First-principles data

| formula | space group | theory | remark | formation enthalpy [eV per atom] |
|---|---|---|---|---|
| orthorhombic W2MoSi | Ama2, #40 | DFT (PBEsol) | - | -0.20 |
| hexagonal LaCaNi4In2 | P-6m2, #187 | GAM | doubtful: it relaxed to a cell whose proportions differ from the given one's by over 8% | -0.12 |
| orthorhombic Ti2NbMoSi4 | Pmm2, #25 | r2SCAN meta-GGA | - | -0.35 |
| trigonal C4VMo7 | P3m1, #156 | PET-OMat-S (machine-learned potential) | - | -0.19 |
| Ta6MoRh | Cmmm | HSE06 hybrid DFT | - | -0.24 |
| cubic KLi2Sb | Fm-3m, #225 | DFT (PBEsol) | - | -0.52 |
| orthorhombic Sr2ZnGa3 | Pmm2, #25 | SCAN | doubtful: it includes the strain energy of another functional's geometry | -0.51 |
| rhombohedral RbLaS2 | R3m, #160 | r2SCAN meta-GGA | - | -2.17 |
| rhombohedral Ta2W5 | R-3m, #166 | WC | doubtful: it includes the strain energy of another functional's geometry | -0.09 |
| CoPt2Si6 | P-3m1 | SCAN | - | -0.56 |
| trigonal In4Al2As3P3 | P3m1, #156 | PET-OMat-S (machine-learned potential) | - | -0.31 |
| trigonal W5TiN6 | P3m1, #156 | PET-OMat-S (machine-learned potential) | - | -0.34 |
| monoclinic LaBiO2Se | P2_1/m, #11 | DFT (PBEsol) | - | -2.05 |
| rhombohedral Ba4MgSe5 | R-3m, #166 | HSE06 hybrid DFT | doubtful: it includes the strain energy of another functional's geometry | -2.04 |
| orthorhombic CaLaPdAg | Amm2, #38 | MACE-MPA-0 (machine-learned potential) | - | -0.57 |
| trigonal Na3ClBr2 | P-3m1, #164 | DFT (PBEsol) | - | -1.72 |
| HfSnS3Se | Pm | rVV10 | - | -0.97 |
| tetragonal BaCu2P2 | I4/mmm, #139 | MS1 | - | -0.52 |
| trigonal BeZn3S3Te | P3m1, #156 | r²SCAN+rVV10 | - | -0.84 |
| tetragonal MoRu3Si2 | P4/mmm, #123 | DFT-LDA | doubtful: it includes the strain energy of another functional's geometry | -0.50 |
| monoclinic B5N3P2 | Cm, #8 | TPSS | doubtful: it includes the strain energy of another functional's geometry | -0.49 |
| rhombohedral BeZn4S4Se | R3m, #160 | r²SCAN+D4 | - | -1.00 |
| trigonal CsNaMg2Sb2 | P-3m1, #164 | r2SCAN meta-GGA | - | -0.65 |
| rhombohedral Mg2LaTaO6 | R-3, #148 | HSE06 hybrid DFT | doubtful: it includes the strain energy of another functional's geometry | -3.04 |